Simulation summary

Crystal; Space group; Method; Computed energy gap [eV]
monoclinic MgBe2F6 (magnesium beryllium fluoride); C2; hybrid DFT (HSE06); 9.59